First-principles data

Crystal  Space group  Method  Result
IrCo4Al5  P4/mmm  hybrid DFT (HSE06)  calculated band gap 0.00 eV
HfZr2Pd4Ge2Si2  Immm  DFT (r2SCAN)  formation energy -0.85 eV/atom